* Co3Al intermetallic (Fm-3m), transition: Curie: PBE linear response, mean field mean-field Curie temperature from linear-response theory 1323 K
* TiFeCo2 (Fm-3m), transition: Curie: PBE linear response, mean field mean-field Curie temperature from linear-response theory 1554 K